Relaxed structures from a DFT study of Si on Hf's site next to Y on Hf's site in HfO2 (P21/c)

They can include metastable forms and reference structures, such as a clean host or a free molecule. Learned potentials proposed many of the starting structures, and made any amorphous part.

A periodic cell (Hf46O96SiY, charge -1), relaxed in HSE06:
144
Lattice="-4.2463 10.3485 -5.2284 4.2463 10.3485 5.2284 11.134 -5.1742 -5.2284" pbc="T T T"
Hf 7.776 7.533 -8.918
O 6.207 6.431 -7.928
O 6.673 3.921 -7.697
O 6.675 9.091 -7.716
O 8.541 6.863 -7.051
O 8.524 1.705 -7.041
O 3.4 6.89 -7.043
Hf 5.117 2.793 -6.755
Hf -0.022 7.982 -6.761
Hf 5.111 7.974 -6.744
Hf 7.344 0.2 -6.316
Hf 2.211 5.386 -6.316
Hf 7.34 5.39 -6.304
Hf 2.217 10.566 -6.326
Hf 7.35 10.58 -6.33
O 9.056 -0.879 -6.015
O 3.925 4.282 -6.027
O 9.045 4.285 -6.011
O 9.005 9.441 -6.013
O -1.189 9.454 -6.005
O 3.934 9.479 -6.035
O 10.933 6.448 -5.396
O 0.668 11.691 -5.352
O 5.773 11.679 -5.365
O 10.891 -3.861 -5.272
O 5.769 1.321 -5.35
O 10.903 1.323 -5.343
O 0.649 6.535 -5.348
O 5.778 6.508 -5.333
O 10.898 11.705 -5.344
O 6.242 3.839 -5.105
O 1.136 9.033 -5.124
O 6.236 9.025 -5.082
O 2.979 6.075 -4.468
O 8.1 11.259 -4.468
O 8.088 0.879 -4.424
O 8.103 6.072 -4.435
O 2.972 11.233 -4.447
O -2.144 11.264 -4.45
Hf 9.788 -0.237 -4.153
Hf -0.467 10.135 -4.17
Hf 4.657 4.933 -4.144
Hf 9.809 4.959 -4.125
Hf 4.671 10.138 -4.143
Hf 9.797 10.133 -4.142
Hf 9.79 15.31 -4.115
Hf 12.004 2.342 -3.718
Hf 6.905 2.371 -3.699
Hf 1.765 7.538 -3.736
Hf 6.909 7.543 -3.697
Y 12.114 7.522 -3.72
Hf 1.783 12.727 -3.718
Hf 6.897 12.724 -3.716
Hf 12.023 12.724 -3.698
O 8.613 -1.719 -3.409
O 3.483 3.466 -3.411
O 8.622 3.475 -3.403
O 3.482 8.642 -3.429
O -1.656 8.661 -3.395
O 8.587 8.664 -3.397
O -1.655 13.848 -3.385
O 3.482 13.824 -3.418
O 8.604 13.812 -3.391
O 0.197 11.616 -2.762
O 5.336 11.601 -2.768
O 5.358 1.251 -2.74
O 10.459 1.255 -2.748
O 5.322 6.417 -2.736
O 10.401 6.375 -2.677
O 0.195 6.458 -2.728
O 10.456 11.622 -2.739
O 5.33 16.777 -2.722
O 5.791 -1.261 -2.506
O 0.76 3.949 -2.485
O 5.817 3.92 -2.499
O 10.967 3.891 -2.506
O 0.659 9.095 -2.53
O 10.88 9.129 -2.483
O 0.689 14.244 -2.513
O 5.803 14.262 -2.498
O 5.773 9.076 -2.408
O 12.798 1.701 -1.876
O 2.558 6.78 -1.914
O 2.614 1.635 -1.845
O 7.658 1.716 -1.816
O 7.638 6.875 -1.83
O 2.532 12.011 -1.837
O 7.66 12.021 -1.847
O 2.551 17.181 -1.841
O 12.826 6.836 -1.732
Hf 4.232 7.883 -1.594
Hf -0.844 2.756 -1.522
Hf 4.231 2.796 -1.548
Hf 9.368 2.811 -1.527
Hf -0.91 7.973 -1.528
Hf 9.359 7.976 -1.527
Hf -0.897 13.167 -1.527
Hf 4.238 13.171 -1.516
Hf 1.267 10.568 -1.174
Hf 1.313 0.219 -1.107
Hf 1.34 5.373 -1.096
Hf 6.476 5.393 -1.067
Hf 11.59 5.396 -1.078
Hf 6.441 10.631 -1.066
Hf 1.327 15.726 -1.082
O 2.83 9.211 -0.856
O 3.055 4.276 -0.775
O 8.177 4.302 -0.795
O 13.289 4.263 -0.777
O 3.018 14.611 -0.767
O 8.104 9.412 -0.749
O 5.005 11.819 -0.191
O 10.008 6.516 -0.093
O 4.922 6.567 -0.113
O 0.18 14.248 0.05
O 0.251 3.834 0.125
O 10.477 3.843 0.115
O 5.373 3.864 0.118
O 0.231 9.006 0.113
O 10.482 9.019 0.115
O 5.367 14.265 0.127
O 0.212 19.383 0.186
O 4.926 9.18 0.308
Si 3.336 9.675 0.653
O 2.371 10.99 0.702
O 12.305 6.027 0.83
O 2.11 6.084 0.761
O 7.198 6.078 0.803
O 7.227 11.236 0.785
O 2.078 16.414 0.79
Hf 3.796 4.947 1.09
Hf 8.903 4.979 1.091
Hf 8.907 10.128 1.082
Hf 3.813 15.319 1.104
Hf 11.141 7.541 1.53
Hf 5.968 12.68 1.539
Hf 5.962 7.596 1.6
O 2.701 8.633 1.741
O 7.691 8.664 1.832
O 2.738 13.841 1.87
O 4.442 6.396 2.507
O 4.529 11.667 2.629
O 5.031 8.944 2.939
Hf 3.389 8.001 3.738

A periodic cell (Hf46O96SiY, charge -1), relaxed in DD-r2SCAN (22% exact exchange):
144
Lattice="-4.2408 10.328 -5.2028 4.2408 10.328 5.2028 11.0645 -5.164 -5.2028" pbc="T T T"
Hf 7.708 7.522 -8.872
O 6.145 6.416 -7.882
O 6.622 3.914 -7.663
O 6.623 9.076 -7.681
O 8.446 1.723 -6.986
O 3.345 6.899 -6.987
O 8.461 6.87 -6.996
Hf 5.07 2.782 -6.719
Hf -0.042 7.963 -6.726
Hf 5.066 7.955 -6.709
Hf 7.287 0.197 -6.284
Hf 2.178 5.372 -6.284
Hf 7.282 5.375 -6.271
Hf 2.184 10.542 -6.295
Hf 7.291 10.556 -6.297
O 9.009 -0.855 -6.002
O 3.901 4.294 -6.015
O 8.996 4.295 -5.998
O 8.956 9.443 -6
O -1.191 9.454 -5.991
O 3.911 9.482 -6.024
O 10.85 6.434 -5.364
O 5.716 1.319 -5.317
O 10.825 1.324 -5.308
O 0.622 6.522 -5.315
O 5.725 6.497 -5.3
O 0.639 11.669 -5.32
O 5.719 11.658 -5.329
O 10.821 11.684 -5.312
O 10.813 -3.85 -5.241
O 6.201 3.828 -5.084
O 1.119 9.012 -5.103
O 6.196 9.006 -5.061
O 8.018 0.855 -4.38
O 2.934 6.042 -4.425
O 8.032 6.038 -4.394
O -2.163 11.22 -4.406
O 2.927 11.188 -4.405
O 8.031 11.218 -4.428
Hf 9.728 -0.232 -4.129
Hf 4.622 4.925 -4.123
Hf 9.748 4.952 -4.103
Hf -0.477 10.118 -4.148
Hf 4.636 10.121 -4.121
Hf 9.738 10.117 -4.12
Hf 9.728 15.281 -4.091
Hf 11.934 2.344 -3.697
Hf 6.857 2.369 -3.68
Hf 1.741 7.526 -3.716
Hf 6.86 7.531 -3.677
Y 12.042 7.508 -3.703
Hf 1.76 12.705 -3.699
Hf 6.847 12.7 -3.693
Hf 11.949 12.702 -3.678
O 8.575 -1.738 -3.41
O 3.467 3.439 -3.41
O 8.582 3.446 -3.403
O -1.645 8.623 -3.394
O 3.469 8.603 -3.432
O 8.548 8.627 -3.397
O -1.645 13.803 -3.384
O 3.467 13.776 -3.418
O 8.563 13.762 -3.389
O 5.314 1.247 -2.72
O 10.393 1.252 -2.727
O 0.178 6.441 -2.707
O 5.28 6.399 -2.717
O 10.333 6.359 -2.658
O 0.178 11.592 -2.742
O 5.29 11.574 -2.742
O 10.388 11.597 -2.719
O 5.288 16.741 -2.703
O 5.76 -1.257 -2.498
O 0.755 3.942 -2.473
O 5.786 3.913 -2.491
O 10.91 3.887 -2.497
O 0.655 9.078 -2.52
O 10.823 9.114 -2.473
O 0.682 14.219 -2.504
O 5.77 14.235 -2.488
O 5.742 9.058 -2.401
O 12.718 1.716 -1.851
O 2.521 6.793 -1.882
O 2.574 1.656 -1.813
O 7.598 1.734 -1.786
O 7.58 6.88 -1.803
O 2.497 12.007 -1.81
O 7.598 12.014 -1.815
O 2.52 17.164 -1.815
O 12.738 6.845 -1.697
Hf 4.207 7.865 -1.585
Hf -0.847 2.749 -1.51
Hf 4.205 2.788 -1.539
Hf 9.317 2.802 -1.517
Hf -0.909 7.954 -1.519
Hf 9.309 7.957 -1.518
Hf -0.898 13.138 -1.518
Hf 4.211 13.14 -1.506
Hf 1.252 10.546 -1.165
Hf 1.297 0.214 -1.1
Hf 1.325 5.36 -1.088
Hf 6.438 5.378 -1.063
Hf 11.524 5.381 -1.069
Hf 6.393 10.601 -1.051
Hf 1.314 15.693 -1.077
O 2.84 9.229 -0.866
O 3.052 4.291 -0.787
O 8.148 4.314 -0.808
O 13.23 4.272 -0.785
O 8.07 9.41 -0.759
O 3.012 14.601 -0.779
O 4.959 11.79 -0.178
O 9.95 6.505 -0.086
O 4.888 6.556 -0.106
O 0.182 14.217 0.046
O 0.255 3.825 0.123
O 10.43 3.832 0.112
O 5.351 3.853 0.113
O 0.239 8.988 0.108
O 10.435 8.999 0.112
O 5.346 14.231 0.122
O 0.216 19.344 0.181
O 4.919 9.166 0.303
Si 3.333 9.669 0.65
O 2.35 10.962 0.717
O 7.15 6.046 0.816
O 12.228 5.992 0.85
O 2.089 6.057 0.776
O 7.176 11.195 0.802
O 2.054 16.361 0.806
Hf 3.782 4.942 1.086
Hf 8.863 4.972 1.088
Hf 8.867 10.111 1.079
Hf 3.798 15.291 1.101
Hf 11.088 7.53 1.524
Hf 5.935 12.657 1.533
Hf 5.936 7.584 1.589
O 2.705 8.606 1.714
O 7.671 8.627 1.808
O 2.748 13.791 1.845
O 4.42 6.385 2.499
O 4.503 11.634 2.616
O 5.017 8.931 2.917
Hf 3.382 7.985 3.719
